First-principles data

compound & symmetry & case & theory & theoretical energy gap [eV] & observed \\
\hline
silver chloride & No. 160 & - & DD-r²SCANH & 3.45 & AgCl (face-centred cubic, Fm-3m): band gap 3.3 eV \\
Ru$_7$Pt & No. 42 & -1% uniaxial deformation along [010] & WC & 0.00 & - \\
Ca$_2$ZrPbO$_6$ & No. 14 & - & PBEsol & 2.47 & - \\
Li$_4$HF$_3$ & No. 221 & -1.5% uniaxial deformation along [111] & WC & 6.84 & - \\